Simulation summary

With r2SCAN meta-GGA, we obtain for LiTl<sub>2</sub>Np<sub>3</sub>O<sub>12</sub> (space group R-3m) a r2SCAN gap without SOC of 1.05 eV.
With r2SCAN meta-GGA, we obtain for Rb<sub>2</sub>KCdBr<sub>5</sub> (space group I4/mcm) a r2SCAN gap without SOC of 3.45 eV.